Experiment gives ZrAl3 (phase not stated) a Young's modulus of 196 GPa (phase of the measured sample not explicitly stated). With DFT-r2SCAN, we obtain for L12 zirconium trialuminide (#221) a rigidity modulus of 73 GPa and a modulus of elasticity of 180 GPa.

Calculations on BiTe2 (C2/m) with r2SCAN+rVV10 yield a rigidity modulus of 14 GPa and a modulus of elasticity of 36 GPa.

Calculations on monoclinic MoY2O6 (#13) with DFT-r2SCAN yield a rigidity modulus of 72 GPa and a modulus of elasticity of 187 GPa.

With DFT-r2SCAN, we obtain for rhombohedral PdSr4O6 (#167) a rigidity modulus of 56 GPa and a modulus of elasticity of 142 GPa.

Calculations on Cs3BS3 (P21/c) with DFT-r2SCAN yield a rigidity modulus of 7 GPa and a modulus of elasticity of 19 GPa.

Calculations on cubic MgLa3O (#221) with r2SCAN+rVV10 yield a rigidity modulus of 35 GPa and a modulus of elasticity of 89 GPa.

Calculations on cubic Ag3GeO4 (#218) with DFT-r2SCAN yield a rigidity modulus of 22 GPa and a modulus of elasticity of 61 GPa.

Calculations on RbNaSnTe5 (I4/mcm) with r2SCAN+rVV10 yield a rigidity modulus of 14 GPa and a modulus of elasticity of 35 GPa.

Calculations on TlV4O8 (Cm) with r2SCAN+U yield a rigidity modulus of 58 GPa and a modulus of elasticity of 154 GPa.

Calculations on orthorhombic Nb4SiTe4 (#55) with r2SCAN+rVV10 yield a rigidity modulus of 20 GPa and a modulus of elasticity of 48 GPa.

Calculations on tetragonal CoMnSi4 (#87) with DFT-r2SCAN yield a rigidity modulus of 96 GPa and a modulus of elasticity of 234 GPa.

Calculations on cubic Co4Cu3BiO12 (#204) with r2SCAN+U+rVV10 yield a rigidity modulus of 116 GPa and a modulus of elasticity of 297 GPa.

Calculations on trigonal InVNbC (#164) with DFT-r2SCAN yield a rigidity modulus of 101 GPa and a modulus of elasticity of 250 GPa.

With DFT-r2SCAN, we obtain for tetragonal InRbTe2 (#140) a rigidity modulus of 11 GPa and a modulus of elasticity of 27 GPa.

With r2SCAN+rVV10, we obtain for CdI2-type zirconium ditelluride a rigidity modulus of 21 GPa and a modulus of elasticity of 49 GPa.

Calculations on hexagonal Mn2Ho (#194) with DFT-r2SCAN yield a rigidity modulus of 43 GPa and a modulus of elasticity of 103 GPa.